Calculated properties

When FePtAuCu (I-4m2) is calculated with DFT (LDA), the mean atomic volume is 13.5 Å³ per atom.